crystal, symmetry, theory, result
K₂Li₂Th₃P₄, P-3m1, r2SCAN+rVV10, magnetic moment per atom 0.0 μB/atom
Sc₂MoO₆, P312, "r2SCAN+rVV10 with independent particles and HSE06's gap, at long wavelengths", Δn(ω→0) in the IPA 0.084; independent-particle refractive index in the long-wavelength limit 2.35